Calculated properties

| Compound | Symmetry | Case | Method | Remark | Result |
|---|---|---|---|---|---|
| Sn6SiO8 | I-4m2 | Zn substituting for Sn, substitution level 1/12 | DFT-PBEsol | - | calculated largest spacing between adjacent energy levels near the Fermi level 1.142 eV; calculated occupied-unoccupied gap 1.142 eV |
| ScY2Mg3 | P4/mmm | (110)-oriented surface, 5.2-Å-thick slab | mTASK | - | DOS within ~0.2 eV of EF 0.989 states/eV per atom |
| γ-InSe | R3m | Li substituting for Se (site 1 of 2), 1 in 14 | SevenNet-l3i5 (machine-learned potential) | doubtful: it includes the strain energy of another functional's geometry | substitution energy E_sub 0.86 eV |
| Zn8SeTe7 | Pmm2 | Cu substituting for Zn (site 5 of 6), 1 in 16 | DFT-HSE06 | doubtful: it includes the strain energy of another functional's geometry | substitution energy E_sub 1.52 eV |
| Ti2RuNiGe2 | Pmn21 | - | PET-OMat-S (machine-learned potential) | - | bulk modulus K 161 GPa |
| Pd2CaGeSi | I4mm | Sn substituting for Si, substitution level 1/5 | DFT-HSE06 | - | DOS within ~0.4 eV of EF 0.362 states/eV per atom |
| Al5In2As6Sb | Cm | neutral As vacancy (site 1 of 6), supercell of 42 atoms | DFT-r2SCAN | - | maximum atom-resolved spin moment 0.133 Bohr magnetons |
| Sn6Ru4Ca | I-42m | (001)-oriented surface, 9.8-Å-thick slab | DFT-r2SCAN | - | work function Φ 4.68 eV |
| HgSrO2 | R-3m | Ag substituting for Hg, substitution level 1/7 | WC | doubtful: it includes the strain energy of another functional's geometry | substitution energy E_sub 1.43 eV |
| Al4ZnCu3La2 | P-4m2 | neutral La vacancy, supercell of 30 atoms | DFT-HSE06 | - | DOS within ~0.4 eV of EF 0.426 states/eV per atom |
| BeCa2N2 | I4/mmm | (100)-oriented surface, 3.5-Å-thick slab | DFT-r2SCAN | - | surface energy γ 1.11 J/m² |
| Ag2NiCo2Rh | P1 | - | DFT-r2SCAN | - | E_f 0.21 eV/atom |